First-principles data

| Crystal | System | Theory | Remark | ΔE‡ relative to the adsorbed reactants [eV] | Energy of the activated complex with the isolated reactants taken as zero [eV] | Backward activation energy from the adsorbed product complex [eV] | Overall activation energy (maximum energy increase from any state to any later state, including desorption) [eV] |
|---|---|---|---|---|---|---|---|
| α-cristobalite SiO2(101) with 4.9 single silanols per nm² | reaction O-Zr(NMe2)3* + H2 → O-ZrH(NMe2)2* + HNMe2 (co-reactant's ligand exchange; following O-H* + Zr(NMe2)4 → O-Zr(NMe2)3* + HNMe2; the grafted Zr is bonded to one O and one OH of the surface), 1.63 nm² cell | RPBE//r2SCAN+rVV10 | r2SCAN+rVV10 missed its lab check on barriers; the starting surface has a lower form | 1.11 | 1.15 | 0.94 | 1.15 |